Q: What does rev-vdW-DF2 on r2SCAN+rVV10 geometries give for the reaction Si-O + HF → Si-F + H-O of one molecule with one Si-O bond in Si4O5N2 in the amorphous state (one representative site, d(Si–O) = 1.62 Å, ∠Si–O–Si = 131°, attacked Si bound to 4 O, leaving O to 2 Si) (remark: the same calculation in r2SCAN+rVV10 missed its lab check on reaction energies; a learned potential made the glass)?
A: The product-state energy with the free molecule plus empty glass as the zero of energy (negative = more stable) is 0.35 eV.

Task: estimate the rev-vdW-DF2//r2SCAN+rVV10 result for the ligand transfer Cl* + Sn(acac)2 → acac* + SnCl(acac), which hands acac to a top Hf atom (originally bonded to 4 O and 3 Cl) on Cl-covered monoclinic HfO2(-111), 9.2 Cl atoms/nm² (surface unit cell of 1.31 nm²) (remark: not checked against measurements; a far lower form of the product probably exists; includes the strain of a crowded layer).
Answer: energy change of reaction, separated reactants to products after desorption -0.17 eV, E(adsorbed products) − E(separated reactants) -0.82 eV and E_des of the gaseous product 0.64 eV

Task: estimate the RPBE//rev-vdW-DF2 result for the formation of TaF4* and an adsorbed nitrogen atom from TaNF4* on nitrogen-terminated ε-TaN(10-11) (remark: this method puts whole depositions too far uphill).
Answer: ΔE_rxn (species adsorbed separately) 0.50 eV

Task: estimate the optB88-vdW//rev-vdW-DF2 result for the reaction SiCH3* + H* → CH4* + Si* on Si-terminated ZrSi2(021) (axes c < a < b) (remark: not checked against measurements).
Answer: ΔE_rxn (species adsorbed separately) 0.49 eV